First-principles data

Crystal & Symmetry & Method & Remark & Result \\
\hline
monoclinic Hg$_2$PCl$_2$ & C2/m, #12 & HSE06 & - & high-frequency relative permittivity 5.85; optical index n 2.42; n$_{max}$ − n$_{min}$ 0.121; reflectivity below the band gap 0.172; clamped-ion polarisability 17.4 Å³ per formula unit \\
tetragonal YbHCl & P4/nmm, #129 & r2SCAN & without LO-TO splitting & top zone-centre optical mode 1049 cm-1 \\